formula & space group & system & theory & remark & m_e* [mₑ] \\
\hline
MgAl2Se4 & I-42m, No. 121 & - & TASK & - & 0.39 \\
CdHg2Zn2S5 & R3m & - & MGGAC & - & 0.17 \\
AuGaTe2 & I-42d, No. 122 & - & HSE06 hybrid DFT & doubtful: the gap is so narrow that the bands may be inverted & 0.03 \\
Ba2SrIn2As2P2 & Cm, No. 8 & - & DFT (PBEsol) & doubtful: the gap is so narrow that the bands may be inverted & 0.28 \\
BiAuTe2 & R-3m, No. 166 & - & r2SCAN meta-GGA & - & 0.20 \\
Ga2PbBr6 & R3 & - & DFT (PBEsol) & - & 0.51 \\
copper(I) dicyanamide (CuC2N3) & Cmcm, No. 63 & - & rVV10 & - & 0.38 \\
Hf2ZrS5Se & Cm, No. 8 & - & optB88-vdW & doubtful & 0.61 \\
Li2BiSbSe4 & P2/m & - & DFT (PBEsol) & - & 0.17 \\
cubic perovskite CsHgF3 & - & under biaxial strain of -2.4% in the (111) plane & r2SCAN meta-GGA & - & 0.35 \\
PbZn3Se2Te2 & Pm, No. 6 & - & r2SCAN meta-GGA & doubtful & 0.36 \\
NaIrSSe & R3m, No. 160 & - & DFT (PBEsol) & - & 0.25 \\
Li2AgInCl6 & R3, No. 146 & - & DFT (PBEsol) & - & 0.47 \\
CaBe5P4 & P-3m1, No. 164 & - & r2SCAN meta-GGA & - & 0.50 \\
Ba2SiF8 & C2/m, No. 12 & - & HSE06 hybrid DFT & - & 0.58 \\
Mg4SnSe5 & Immm, No. 71 & - & r2SCAN+rVV10 & - & 0.31 \\
LiNbIrTl & F-43m, No. 216 & - & DFT (PBEsol) & - & 0.36 \\
LaSc2In3N6 & P3m1, No. 156 & - & DFT (PBEsol) & - & 0.59 \\
Ag2Ga2Te3S & C2, No. 5 & - & DFT-LDA & doubtful: the gap is so narrow that the bands may be inverted & 0.04 \\
CuCd2GaSe4 & I-4, No. 82 & - & r2SCAN meta-GGA & - & 0.07 \\
ZrSn2S5Se & P3m1, No. 156 & - & HSE06+D3(BJ) & - & 0.60 \\
CsIrS2 & P-3m1, No. 164 & - & r2SCAN meta-GGA & - & 0.62 \\
Ag2CdSiS4 & Pmn21 & - & DFT-LDA & - & 0.17 \\
Tl2PdHgBr6 & C2/m, No. 12 & - & r2SCAN meta-GGA & - & 1.38 \\
Be4Zn4S5Se3 & P3m1, No. 156 & - & r2SCAN meta-GGA & - & 0.30 \\
Cs2Rb2Br3I & Cmmm & - & WC & - & 0.37 \\
Mg2AlNbO6 & I4/m, No. 87 & - & HSE06 hybrid DFT & - & 0.39 \\
Bi4P2S3 & P-3m1, No. 164 & - & r2SCAN+D3(BJ) & - & 0.15 \\
CsRbLi4BiSb & Pmm2 & - & DFT-LDA & - & 0.16 \\
Te5Se3O18 & R3, No. 146 & - & DFT-LDA & - & 1.69 \\
PbZn3TeSSe2 & Cm, No. 8 & - & DFT (PBEsol) & - & 0.23 \\
NaAg2BiBr3Cl3 & P1, No. 1 & - & DFT (PBEsol) & - & 0.98 \\